Calculated properties

Task: estimate the DFT (PBEsol) result for AgBa₂O₂I in R-3m.
Answer: elastic stiffness coefficient c33 68.36 GPa, elastic stiffness coefficient c44 12.88 GPa, VRH Poisson's ratio 0.355, polycrystalline longitudinal sound velocity 3.395 km s⁻¹, transverse acoustic velocity v_T in polycrystalline form 1.610 km s⁻¹ and Debye temperature from elastic wave velocities 178.2 K

Task: estimate the DFT (r2SCAN) result for In₂Al₂YLa in P-3m1.
Answer: elastic stiffness coefficient c33 70.13 GPa, elastic stiffness coefficient c44 61.53 GPa, intraband plasma frequency ω_p (isotropic average) 4.039 eV, bare in-plane plasma frequency ω_p,ab 3.681 eV, c-axis Drude plasma frequency 4.673 eV and direction-averaged ρλ 17.98 10⁻¹⁶ Ω m²

Task: estimate the DFT (PBEsol) result for Al₃PtSr in I4mm.
Answer: elastic stiffness coefficient c33 135.2 GPa, elastic stiffness coefficient c44 43.62 GPa, intraband plasma frequency ω_p (isotropic average) 5.286 eV, bare in-plane plasma frequency ω_p,ab 5.418 eV, c-axis Drude plasma frequency 5.011 eV and direction-averaged ρλ 12.92 10⁻¹⁶ Ω m²

Q: What does DFT (PBEsol) give for Hg₄SSe₂Te in P4/mmm?
A: The elastic stiffness coefficient c33 is 106.8 GPa, the elastic stiffness coefficient c44 is 16.51 GPa, the VRH Poisson's ratio is 0.358, the polycrystalline longitudinal sound velocity is 3.058 km s⁻¹, the transverse acoustic velocity v_T in polycrystalline form is 1.438 km s⁻¹ and the Debye temperature from elastic wave velocities is 168.1 K.

Q: What does DFT (PBEsol) give for Au₄SrP₂ in R-3m?
A: The elastic stiffness coefficient c33 is 105.2 GPa, the elastic stiffness coefficient c44 is 16.74 GPa, the VRH Poisson's ratio is 0.412, the polycrystalline longitudinal sound velocity is 3.098 km s⁻¹, the transverse acoustic velocity v_T in polycrystalline form is 1.196 km s⁻¹ and the Debye temperature from elastic wave velocities is 150.7 K.

Task: estimate the DFT (r2SCAN) result for HgCa₂NP in P4/mmm.
Answer: elastic stiffness coefficient c33 154.8 GPa, elastic stiffness coefficient c44 37.99 GPa, VRH Poisson's ratio 0.251, polycrystalline longitudinal sound velocity 4.921 km s⁻¹, transverse acoustic velocity v_T in polycrystalline form 2.836 km s⁻¹ and Debye temperature from elastic wave velocities 346.0 K

Task: estimate the DFT (PBEsol) result for AlGa₃N₃P in R3m.
Answer: elastic stiffness coefficient c33 292.6 GPa, elastic stiffness coefficient c44 70.14 GPa, VRH Poisson's ratio 0.268, Vickers hardness H_V from an empirical formula 12.34 GPa, polycrystalline longitudinal sound velocity 7.266 km s⁻¹ and transverse acoustic velocity v_T in polycrystalline form 4.092 km s⁻¹

Task: estimate the DFT (PBEsol) result for RhTa₃Hf₂ in R-3m.
Answer: elastic stiffness coefficient c33 297.3 GPa, elastic stiffness coefficient c44 80.43 GPa, intraband plasma frequency ω_p (isotropic average) 3.368 eV, bare in-plane plasma frequency ω_p,ab 3.070 eV, c-axis Drude plasma frequency 3.896 eV and direction-averaged ρλ 19.97 10⁻¹⁶ Ω m²

Q: What does hybrid DFT (HSE06) give for Ga₂Mg₄BaSi in P4/mmm?
A: The elastic stiffness coefficient c33 is 90.32 GPa, the elastic stiffness coefficient c44 is 40.13 GPa, the VRH Poisson's ratio is 0.190, the polycrystalline longitudinal sound velocity is 5.168 km s⁻¹, the transverse acoustic velocity v_T in polycrystalline form is 3.196 km s⁻¹ and the Debye temperature from elastic wave velocities is 363.4 K.

Task: estimate the DFT (PBEsol) result for K₂RbOCl in P4/mbm.
Answer: elastic stiffness coefficient c33 50.28 GPa, elastic stiffness coefficient c44 10.61 GPa, median optical transition energy 8.078 eV, VRH Poisson's ratio 0.260, polycrystalline longitudinal sound velocity 3.740 km s⁻¹ and transverse acoustic velocity v_T in polycrystalline form 2.131 km s⁻¹

Task: estimate the DFT (PBEsol) result for Sc₂NS in P6₃/mmc.
Answer: elastic stiffness coefficient c33 306.2 GPa, elastic stiffness coefficient c44 122.5 GPa, VRH Poisson's ratio 0.206, polycrystalline longitudinal sound velocity 8.605 km s⁻¹, transverse acoustic velocity v_T in polycrystalline form 5.236 km s⁻¹ and Debye temperature from elastic wave velocities 715.5 K

Q: What does DFT (PBEsol) give for HfPd2Zn in P63/mmc?
A: The elastic stiffness coefficient c33 is 261.2 GPa, the elastic stiffness coefficient c44 is 39.01 GPa, the VRH Poisson's ratio is 0.365, the polycrystalline longitudinal sound velocity is 4.458 km s⁻¹, the transverse acoustic velocity v_T in polycrystalline form is 2.052 km s⁻¹ and the Debye temperature from elastic wave velocities is 270.9 K.

Q: What does HSE12s give for CuIn3P2S2 in P-4m2?
A: The elastic stiffness coefficient c33 is 88.21 GPa, the elastic stiffness coefficient c44 is 41.47 GPa, the VRH Poisson's ratio is 0.300, the polycrystalline longitudinal sound velocity is 4.841 km s⁻¹, the transverse acoustic velocity v_T in polycrystalline form is 2.586 km s⁻¹ and the Debye temperature from elastic wave velocities is 299.8 K.

Q: What does DFT (PBEsol) give for Na₂Cs₂SeIBr in I4mm?
A: The elastic stiffness coefficient c33 is 5.51 GPa, the elastic stiffness coefficient c44 is 2.12 GPa, the VRH Poisson's ratio is 0.282, the polycrystalline longitudinal sound velocity is 2.025 km s⁻¹, the transverse acoustic velocity v_T in polycrystalline form is 1.116 km s⁻¹ and the Debye temperature from elastic wave velocities is 104.6 K.

Q: What does DFT (PBEsol) give for CdY₄La in P4/mmm?
A: The elastic stiffness coefficient c33 is 55.63 GPa, the elastic stiffness coefficient c44 is 33.25 GPa, the intraband plasma frequency ω_p (isotropic average) is 2.908 eV, the bare in-plane plasma frequency ω_p,ab is 3.294 eV, the c-axis Drude plasma frequency is 1.915 eV and the direction-averaged ρλ is 16.68 10⁻¹⁶ Ω m².

Task: estimate the DFT (PBEsol) result for CsKCd2As2 in P4mm.
Answer: elastic stiffness coefficient c33 24.21 GPa, elastic stiffness coefficient c44 8.61 GPa, VRH Poisson's ratio 0.248, polycrystalline longitudinal sound velocity 2.783 km s⁻¹, transverse acoustic velocity v_T in polycrystalline form 1.611 km s⁻¹ and Debye temperature from elastic wave velocities 172.6 K